Simulation summary

GeN5NbY2 (Cmc2_1), electrons
functional: HSE06 + SOC
Seebeck coefficient at 600 K (doping 1e+18 per cm³): -514 μV/K
Seebeck coefficient at 600 K (doping 1e+19 per cm³): -319 μV/K
Seebeck coefficient at 600 K (doping 1e+20 per cm³): -144 μV/K
Seebeck coefficient at 600 K (doping 1e+21 per cm³): -35 μV/K

N2SeTh2 (P-3m1)
functional: r2SCAN
rms displacement along one axis at 0 K (Th): 0.026 Å
rms displacement along one axis at 0 K (N): 0.056 Å
rms displacement along one axis at 0 K (Se): 0.041 Å

Ba2AlRuO6 (Fm-3m), at 600 K
functional: r2SCAN
median free path (heat carriers): 20 nm
median speed (heat carriers): 3.6 km/s
median lifetime (heat carriers): 4.2 ps

I6O18PtRb2 (R-3)
functional: r2SCAN
rms displacement at 298 K (Rb, c): 0.134 Å
rms displacement at 298 K (Rb, perpendicular to c): 0.126 Å
rms displacement at 298 K (Pt, c): 0.090 Å
rms displacement at 298 K (Pt, perpendicular to c): 0.078 Å
rms displacement at 298 K (I, c): 0.099 Å
rms displacement at 298 K (I, perpendicular to c): 0.092 Å

O3SrTa (Pnma), calculated at 600 K
functional: r2SCAN
remark: metallic, and in good metals electrons carry most of the heat; the lattice part leaves out scattering by electrons, so may be too high
lattice thermal conductivity within one 100 nm grain (a): 2.8 W/(m K)
lattice thermal conductivity within one 100 nm grain (b): 3.0 W/(m K)
lattice thermal conductivity within one 100 nm grain (c): 2.8 W/(m K)

Al2La6S14Si (P3), electrons
functional: r²SCAN + SOC
highest power factor over relaxation time (300 K): 6.5 ×10¹⁰ W/(m K² s)
highest power factor over relaxation time (600 K): 12 ×10¹⁰ W/(m K² s)
highest power factor over relaxation time (900 K): 14 ×10¹⁰ W/(m K² s)

gallium vanadate (GaVO4) (Cmcm), holes
functional: HSE06 + SOC
Seebeck coefficient at 900 K (doping 1e+18 per cm³): 758 μV/K
Seebeck coefficient at 900 K (doping 1e+19 per cm³): 560 μV/K
Seebeck coefficient at 900 K (doping 1e+20 per cm³): 364 μV/K
Seebeck coefficient at 900 K (doping 1e+21 per cm³): 187 μV/K

Ca4FeO5 (C2/m), at 300 K
functional: r²SCAN+U
frequency below which heat is carried (50%): 65 cm-1
frequency below which heat is carried (90%): 261 cm-1

BaMg3N4Ti (Cm)
functional: r2SCAN
remark: signs depend on the cell's orientation
piezoelectric stress coefficient (e11): -0.11 C/m²
piezoelectric stress coefficient (e12): 0.20 C/m²
piezoelectric stress coefficient (e13): -0.16 C/m²
piezoelectric stress coefficient (e15): -0.11 C/m²
piezoelectric stress coefficient (e24): -0.24 C/m²
piezoelectric stress coefficient (e26): 0.13 C/m²

Ca7CuO12Pt2 (C2)
functional: r²SCAN and HSE06
remark: signs depend on the cell's orientation
piezoelectric strain coefficient (d34): -3.3 pC/N
piezoelectric strain coefficient (d36): -0.7 pC/N

GaInS2Se2Zn (C2)
functional: r2SCAN
strongest Raman line: 180 cm-1
strongest Raman line percent of area: 23
strongest Raman line efficiency: 830 ×10⁻⁹ per cm per sr
total Raman efficiency: 3600 ×10⁻⁹ per cm per sr
mean electronic permittivity: 6.03

farringtonite Mg3(PO4)2 (P21/c)
functional: r2SCAN
formation energy: -2.9 eV per atom
expt.: formation enthalpy = -3780.7 kJ/mol (farringtonite, 298 K)

ScPt2Si (Cmcm)
functional: r²SCAN + SOC
remark: The undoped crystal's own electrons and holes change the coefficient by 10 μV/K or more up to 10²¹ per cm³ at 300 K, up to 10²¹ at 600 K and up to 10²¹ at 900 K, and the second set's often at heavier doping and lower temperature too. Those values hang on the overlap, and on giving electrons and holes the same relaxation time
undoped conductivity over relaxation time (a, 300 K): 480 ×10¹⁸ per Ω m s
undoped conductivity over relaxation time (a, 600 K): 480 ×10¹⁸ per Ω m s
undoped conductivity over relaxation time (a, 900 K): 470 ×10¹⁸ per Ω m s
undoped conductivity over relaxation time (b, 300 K): 150 ×10¹⁸ per Ω m s
undoped conductivity over relaxation time (b, 600 K): 150 ×10¹⁸ per Ω m s
undoped conductivity over relaxation time (b, 900 K): 150 ×10¹⁸ per Ω m s

C2Ga2Nb3Ti (P3m1)
functional: r2SCAN
plasma energy: 3.5 eV
root mean square Fermi speed: 0.43 ×10⁶ m/s
states of both spins at Fermi level: 0.36 per eV per atom
electron phonon coupling lambda: 0.34
transport electron phonon coupling: 0.37
phonon energy below which half of the transport coupling lies: 23 meV

BeS2Zn (Pmn2_1), holes
functional: r²SCAN + SOC
Seebeck coefficient at 600 K (doping 1e+18 per cm³): 614 μV/K
Seebeck coefficient at 600 K (doping 1e+19 per cm³): 416 μV/K
Seebeck coefficient at 600 K (doping 1e+20 per cm³): 220 μV/K
Seebeck coefficient at 600 K (doping 1e+21 per cm³): 80 μV/K

BaO4SiSr (P2_12_12_1)
functional: r2SCAN
largest shear thickness coupling k2: 0.1 %
largest clamped film e31f: 0.13 C/m²
largest harvesting figure: 0.14 GPa